Task: estimate the DFT-PBE result for B2 AlRu.
Answer: density of states within about 0.2 eV of the Fermi level 0.820 states/eV per atom and mean Fermi velocity 5.397 10⁵ m/s

Q: What does DFT (r2SCAN) give for orthorhombic ordered CdSe0.5Te0.5 (space group Pmmn)?
A: The density of states within about 0.2 eV of the Fermi level is 0.214 states/eV per atom.

Task: estimate the PBE+D3(BJ) result for monoclinic AsIn4PSb2 (space group Cm) (biaxial ε∥ = +2%, (001) plane) (remark: doubtful).
Answer: density of states within about 0.2 eV of the Fermi level 0.036 states/eV per atom

Task: estimate the WC result for hexagonal As2Nb4O (space group P-6m2).
Answer: density of states within about 0.2 eV of the Fermi level 0.346 states/eV per atom

Q: What does WC give for hexagonal AsMn3P2Ru3 (space group P-6) (at the lattice parameters of Mn3Ni3AsP2)?
A: The density of states within about 0.2 eV of the Fermi level is 0.876 states/eV per atom, the spin polarisation near the Fermi level is 12.48 % and the largest spin moment on one atom is 2.524 μB.

Task: estimate the SCAN result for LiLaSnP2 (space group Pmmm).
Answer: density of states within about 0.2 eV of the Fermi level 0.273 states/eV per atom

Task: estimate the LDA (VWN) result for Ti3CN2 (space group Immm) (-2.4% biaxial strain in the (001) plane).
Answer: density of states within about 0.2 eV of the Fermi level 0.345 states/eV per atom

Q: What does DFT-PBE give for melonite (NiTe2)?
A: The density of states within about 0.2 eV of the Fermi level is 0.559 states/eV per atom and the mean Fermi velocity is 5.682 10⁵ m/s.